Al3Sc (Pm-3m), Mn on Sc's site | PBEsol | local magnetic moment of the Mn defect atom, positive when parallel to the cell's total moment 2.85 μB
TiAl thermal ALD (TiF$_4$ → Al(CH$_3$)$_3$) on Al-terminated gamma-TiAl(110), doses: 10 Pa for 2 s then 100 Pa for 10 s, with 5 s purges | a mean-field microkinetic model on RPBE//rev-vdW-DF2 (worse than guessing on published processes) (remark: this model missed its lab check; saturation is unsure, as dense layers rebuild the surface; etching, with solid C favoured; that may be false, as this functional puts deposition too far uphill; the amount may depend on the film's assumed reach; the co-reactant alone keeps depositing its own metal; etching may be this functional's error) | net Al GPC at 400 °C -7.5 atoms/nm² | net Ti GPC at 400 °C -7.5 atoms/nm²
acetic acid adsorbed on hydroxylated bixbyite Y2O3(111), with 3.1 bridging OH per nm², coverage 0.52 per nm², reacted: split into C2H3O2 (on Y) and H (on O), 1 O-H bond opened | rev-vdW-DF2//r2SCAN+rVV10 (remark: not checked against measurements; other products may be lower) | reactive adsorption energy relative to the gas-phase molecule (negative = exothermic) -2.45 eV
the product complex of the gas-phase ligand exchange AlH(CH3)2 + Si2H6 → AlH2(CH3) + CH3SiH2SiH3, singlet | ωB97X-D3(BJ) | interatomic distance R(Al-C) for the bond cleaved during the reaction 3.61 Å | Mayer bond order of the Al–C bond broken in the reaction 0.00 | interatomic distance R(Si-H) for the bond cleaved during the reaction 2.80 Å | Mayer bond order of the Si–H bond broken in the reaction 0.03 | Al–H separation for the bond created by the reaction 1.60 Å | Mayer bond order of the new Al–H bond made by the reaction 0.87
nitrogen-deficient layered hexagonal Al$_{0.75}$Sc$_{0.25}$N (no buckling allowed) with Zn at a cation fraction of 6.25% compensated by vacancies at 2.08% of the nitrogen positions, σ = 0, single SQS configuration, Al$_{33}$Sc$_{12}$Zn$_3$N$_{47}$ | HSE06 on r2SCAN+rVV10 geometries (remark: not checked against measurements) | valence-band-edge shift from the wurtzite phase, referenced to the anions 0.95 eV | CBM relative to wurtzite CBM (aligned at the anions) -0.09 eV
a-InGaZnO (In:Ga:Zn = 4:1:1), H atom (neighbours In at 2.05 Å (which has 5 O), In at 2.14 Å (5 O), In at 2.22 Å (5 O); nearest O at 2.65 and 2.65 Å) at an O vacancy holding two H (charge +2; as one H on metal and a hydroxyl; the missing O was bonded to 3 In and 1 Ga; nearest metals In at 2.2 Å, In at 2.2 Å, In at 2.3 Å, Ga at 2.4 Å and In at 3.1 Å) | r2SCAN (remark: such values missed their lab check, which had only other elements; a learned potential made the glass) | NQCC C_Q for ²H 0.023 MHz | EFG asymmetry parameter η 0.76
[HfF$_3$(OH)$_3$]²⁻ anion in water, singlet state, octahedral geometry | ωB97M-V/SMD//B3LYP-D4 with no outer waters | HOMO energy level (E$_{HOMO}$) -10.208 eV | lowest virtual orbital energy ε$_L$ (possibly a diffuse state) 0.926 eV | implicit solvation energy -884.0 kJ mol⁻¹ | dipole moment relative to the centre of mass 5.76 D
H loss from CH$_2$CCH* to give CHCCH* and H* on the Si-terminated (10-11) facet of hexagonal-phase MoSi$_2$ | harmonic transition-state theory on r2SCAN+rVV10//rev-vdW-DF2 (remark: the same calculation in rev-vdW-DF2 missed its lab check on barriers) | decadic logarithm of the forward rate coefficient in s⁻¹ at 200 °C 7.5 | decadic logarithm of the forward rate coefficient in s⁻¹ at 300 °C 8.4 | decadic logarithm of the forward rate coefficient in s⁻¹ at 400 °C 9.1 | log10 of the reverse rate constant in s⁻¹ at 300 °C, per site at unit coverages 5.6
amorphous Si$_3$N$_4$ surface with 4.3 NH$_2$ nm⁻² and 4.3 NH nm⁻², tricarbonyl(trimethylenemethane)ruthenium adsorbed on a full inhibitor layer of acetic acid (bound by AcOH + NH2* → C2H3O2* + NH3; 4.3 per nm²), less one molecule per cell,, A = 1.16 nm² per cell | r2SCAN+rVV10 (remark: one patch of a glass that a learned potential made; the slab has a lower form) | d$_{min}$(H_molecule–O_inhibitor) 2.40 Å | Δz of the precursor's Ru from the undisturbed layer's top heavy atom, positive above it 0.9 Å | Bader net charge of the adsorbate -0.02 e
amorphous SiO$_2$ network averaging 1/6 OH group per Si atom (model stoichiometry Si$_{36}$O$_{75}$H$_6$), one N2 molecule, static geometry at the minimum-energy site of one simulation cell, centre 3.08 Å from the closest atom of the guest-free glass, closest contact N···H = 2.91 Å | r2SCAN+rVV10 (remark: the glass is a bond-switching model) | total Bader charge of the molecule -0.01 e | length of the intramolecular bond (r$_{intra}$) 1.113 Å | Δr$_{max}$ of the host atoms 0.07 Å | deformation energy of the glass 0.01 eV
Si0.5Ge0.5(100)-(2×1), with one H on each dimer atom, reaction Ru(tmm)(CO)3 → Ru(tmm)(CO)2* + CO (Ru(tmm)(CO)3 = tricarbonyl(trimethylenemethane)ruthenium), 1.22 nm² cell | r2SCAN+rVV10 (remark: one random arrangement of the alloy) | Ru–C separation at the saddle point for the bond that breaks 2.71 Å | lower limit of the transition-state imaginary frequency 126 1/cm
SbBr3 adsorbed on hydroxylated α-Al2O3(0001), with 15.3 bridging OH per nm², coverage 0.73 per nm², intact | HSE06-D3//r2SCAN+rVV10 (remark: not checked against measurements) | energy of adsorption, negative when adsorption is favorable -1.61 eV
free-standing (001) slab of polar orthorhombic (Pca21) HfO$_2$ with 2 cation layers, polarized along c, with OH⁻ and H⁺ bound to the positive and negative surfaces respectively, each at a coverage of 1 per 26 Å² | LDA on r2SCAN+rVV10 geometries (remark: not checked against measurements; sensitive to the arrangement of H) | E$_{vac}$ at the face with positive polarisation charge referenced to E$_{vac}$ at the face with negative polarisation charge 0.36 eV
gas-phase dissociation SnMe(NH2)3 → Sn(NH2)3 + CH3 | PBE0-D3(BJ)//ωB97X-D3(BJ) (remark: not checked against measurements) | energy required to break the bond at T = 0 K 2.66 eV
B_Si substitutional defect at the coincidence-site interface of tetragonal-phase WSi$_2$(110) and Ta-terminated WC-structured TaN(0001), one impurity atom per 0.71 nm², near-coincidence match of 4:9 surface cells, in-plane rotation 0.2°, misfit accommodated by straining TaN 3.1% and 2.3% | r2SCAN (remark: not checked against measurements; an idealized interface, with no sites tried inside the TaN; the host has moments that may be an artifact; the conductor would break within itself first) | energy to move a solute from a substitutional site in bulk WSi$_2$ to the WSi$_2$ fracture surface (negative if bound) -0.05 eV
polar Pca2₁ HfO$_2$ with cation-site fractions of 6.25% In and 6.25% Ta, 0 GPa, Hf$_{28}$In$_2$Ta$_2$O$_{64}$ quasirandom supercell, single configuration, single domain, 1-axis on the long axis, 3-axis on the polarization vector as defined from cubic fluorite | HSE06 (remark: not checked against measurements) | piezoelectric coefficient e$_{33}$ -1.37 C m⁻² | piezoelectric coefficient e$_{31}$ -2.23 C m⁻² | piezoelectric coefficient e$_{32}$ -1.44 C m⁻² | piezoelectric coefficient e$_{15}$ -0.35 C m⁻² | piezoelectric coefficient e$_{24}$ 0.53 C m⁻²
Si$_3$N$_4$ on the polar planes of Al$_{0.25}$Ga$_{0.75}$N, N atom (bonded to 3 Si at 1.71 to 1.80 Å; 0.0 Å from the defect's centre; 3.2 Å into the amorphous Si3N4 from the interface at the metal face (0001) of Al0.25Ga0.75N) at an N dangling bond (backed by two Si) (charge -1; 3.2 Å into the amorphous Si3N4 from the interface at the metal face (0001) of Al0.25Ga0.75N) in a stack | r2SCAN ΔSCF on HSE06 geometries (remark: atoms' shifts narrowly missed their lab check; one small model of the interface; the defect has rebonded away from its first site; includes this model's interface dipole) | N 1s CLS vs. the mean BE in the defect-free Al$_{0.25}$Ga$_{0.75}$N interior -0.69 eV
reaction cyclo[CH2CHCHCHCHCH]* → C6H6* + H* on Si-terminated C54-TiSi2(111) | RPBE//rev-vdW-DF2 | intrinsic activation energy of the surface step, from the adsorbed reactant 0.50 eV
InGaZnO$_4$ (P2/m, monoclinic), Si–N complex (Si$_\text{Ga}$–N$_\text{O}$), Ga/Zn row ordering, +1 charge state, spin-1/2, at the oxygen site with 2 Ga and 2 Zn neighbors at 2.03 Å on average, near-C1 symmetry | DD-PBE0 on HSE06 geometries | total spin population on the Ga atoms -0.01 electrons | total spin population on the In atoms 0.00 electrons | total spin population on the N atoms 0.83 electrons | total spin population on the O atoms 0.17 electrons | total spin population on the Si atoms 0.00 electrons | total spin population on the Zn atoms 0.01 electrons
MnP-type RhSi(010) with one adsorbed N atom per cell, 142 Å² surface cell | PBEsol + Boltzmann transport (remark: the same calculation in r2SCAN missed its lab check on pure metals) | non-specularity 1 − p of electron scattering (0 if specular) 0.869 | surface-scattering contribution to the resistivity–thickness product per surface, thick-film limit, averaged over current directions 166.51 μΩ cm nm | excess resistivity × film thickness per surface, thick-film limit, for current flow along [100] 282.09 μΩ cm nm | excess resistivity × film thickness per surface, thick-film limit, for current flow along [001] 50.98 μΩ cm nm | cross section for diffuse scattering per defect 19.2 Å² | Δ(ρd) at 1 defect/nm², relative to the clean surface 36.70 μΩ cm nm
HCl adsorbed on Si-terminated CoSi2(111) precovered with 2.0 Co(Cp) per nm², in-plane cell area 1.49 nm² | RPBE//rev-vdW-DF2 (remark: the same calculation in rev-vdW-DF2 missed its lab check on clean surfaces; the clean surface's cell may differ in width) | change in adsorbate binding energy from the clean surface (positive = weakened, negative = strengthened) -0.09 eV
bare NiSi (010) substrate (Pnma axes, b < a, c), surface Ni atom (bonded to 4 Si, and to Cl of the adsorbate; 0.2 Å above the adsorbate-free surface's top heavy atom) beside reacted TaCl5 (split into Cl3Ta (on Ni and Si) and 2 × Cl (on Si)), coverage 0.89 × 10¹⁴ cm⁻² | r2SCAN ΔSCF on r2SCAN+rVV10 geometries (remark: its lab check passed, but had no case like this; the thin slab distorts; the surface is metastable, as it has a lower form; its calibration, in a metal, may not carry over; other products may be lower) | E$_B$(Ni 2p3/2) (E$_F$ = 0, calibrated to one experimental line) 852.89 eV
an isolated pair of neutral Ar and Bi atoms, lowest electronic state found, the interaction energy over the bare nuclei's repulsion | scalar-relativistic r2SCAN (remark: not checked against measurements; lacks spin-orbit coupling, which matters here) | screening function Φ(R = 1.6 Å) 0.00161 | screening function Φ(R = 1.8 Å) 0.000907 | screening function Φ(R = 2 Å) 0.000529 | screening function Φ(R = 2.2 Å) 0.000335 | screening function Φ(R = 2.4 Å) 0.000244 | screening function Φ(R = 2.6 Å) 0.000154
wurtzite GaN alloyed with La at 16.7% of the cation sites, (0001) epitaxial film, -3% biaxial strain, alloy modeled by one Ga$_{40}$La$_8$N$_{48}$ SQS, polarization reversal of 48 formula units along the lowest path found without constraints | PBEsol (remark: not checked against measurements) | ferroelectric switching barrier 69.2 meV per formula unit